When the (11-20) surface plane of HfNbCN (space group P-6m2) (7.4 Å film) is calculated with PBE, the density of states within about 0.2 eV of the Fermi level is 0.300 states/eV per atom.
When a (010) film of Ba2GeSi (about 8 Å thick (on the ordered crystal's own axes), with As for the outermost Si) is calculated with PBEsol, the density of states within about 0.2 eV of the Fermi level is 0.923 states/eV per atom.
We ran PBEsol on the (010) surface of WMo2 (space group Fmmm) (11.2 Å film) and found that its density of states within about 0.2 eV of the Fermi level is 0.776 states/eV per atom.
When a (010) surface slab of CoB (about 11 Å thick, with C for the outermost B) is calculated with PBE, the density of states within about 0.2 eV of the Fermi level is 0.635 states/eV per atom, the spin polarisation near the Fermi level is -7.56 % and the largest spin moment on one atom is 0.277 μB.
We ran r²SCAN on the (1 1 0) surface plane of Nb (11.7 Å film) and found that its density of states within about 0.2 eV of the Fermi level is 1.369 states/eV per atom.
When the (1 1 0) surface plane of MnFePtNi (space group P4mm) (11.4 Å film) is calculated with r²SCAN, the density of states within about 0.2 eV of the Fermi level is 0.614 states/eV per atom, the spin polarisation near the Fermi level is -44.13 % and the largest spin moment on one atom is 4.122 μB.
When the (010) surface of TiPtCuAl3 (space group Amm2) (7.4 Å film) is calculated with PBEsol, the density of states within about 0.2 eV of the Fermi level is 0.629 states/eV per atom.
We ran PBEsol on the (10-10) surface of AgPd2AuSn2 (space group P-3m1) (16.1 Å film) (remark: doubtful: the cells may differ in a second way, such as a distortion that only some of them made, so their differences needn't come from the stated change) and found that its density of states within about 0.2 eV of the Fermi level is 0.347 states/eV per atom.
When the (100) surface of NbMo (space group Cmmm) (12.8 Å film) is calculated with PW91, the density of states within about 0.2 eV of the Fermi level is 0.956 states/eV per atom.
When the (0 0 1) surface plane of ZrTa2C3 (space group Immm) (9.6 Å film) is calculated with r²SCAN, the density of states within about 0.2 eV of the Fermi level is 0.368 states/eV per atom.
We ran PBE on the (0 1 0) surface plane of W3GeSi5 (space group Fmm2) (20.7 Å film) and found that its density of states within about 0.2 eV of the Fermi level is 0.388 states/eV per atom.
We ran PBEsol on CsSi (space group Cmcm) and found that its density of states within about 0.2 eV of the Fermi level is 0.585 states/eV per atom and its mean Fermi velocity is 3.249 10⁵ m/s.